Ta diffusion along the Σ11 (113)[1-10] symmetric tilt grain boundary in fcc Ir; RPBE (remark: the same calculation in r2SCAN missed its lab check); energy change on segregation from the lowest-energy site in bulk Ir (negative if energetically favourable) -0.08 eV